Computed values

[r²SCAN+rVV10] (111) surface of iridium with 25% of its fcc hollows occupied by oxygen in a 2×2 superstructure, surface Ir atom (bonded to 9 Ir, and to Cl of the adsorbate; 1.2 Å below the adsorbate-free surface's top heavy atom; one of 2 alike) beside reacted NbCl5 (split into Cl4Nb (on Ir and O) and Cl (on Ir)), coverage = 0.98/nm2 (remark: other products may be lower): shortest Ir–Ir bond = 2.67 Å, maximum bond distance r_max(Ir–Ir) = 2.76 Å, d(Ir–Cl_ads) = 2.29 Å